MS0 gives HfWTi$_3$C$_5$ (R3m) (at 4 GPa) a computed band gap E$_g$ of 0.00 eV.
r²SCAN+rVV10 predicts that FeCo$_3$Ge (Cmcm) (at 4 GPa) has a volume of 11.1 Å³ per atom.
PBEsol predicts that Ba₂NbIrO₆ (Fm3̄m) (remark: without LO-TO splitting) has a highest Γ-point phonon frequency of 780 cm^-1.
LDA predicts that Co2IrAl4 (R-3m) has a density of states within about 0.2 eV of the Fermi energy of 0.572 states/eV per atom.